[DFT-PBEsol] orthorhombic Al₁₀CuAgMo₄ (Pmmm, No. 47), Oᵢ⁰, 32-atom cell, from the pure elements: defect formation enthalpy ΔHf = -1.66 eV
[SevenNet-0 (machine-learned potential)] trigonal W₃VCN₃ (P3m1, No. 156), Nᵢ⁰, 32-atom cell, from the pure elements: defect formation enthalpy ΔHf = 3.34 eV
[DFT-PBEsol] triclinic Au₂SeCl₂ (P1̄, No. 2): elastic Debye temperature θD = 115.2 K
[DFT-PBEsol] monoclinic WNb₅ (C2/m, No. 12): density of states within about 0.4 eV of the Fermi energy = 1.187 states/eV per atom